We ran ωB97M(2)//PBE0-D3(BJ) on the gas-phase reaction Mo(NMe2)6 + H2O → Mo(NMe2)5(OH) + HNMe2 (remark: not checked against measurements) and found that its reaction enthalpy at 298 K is -8.5 kJ/mol.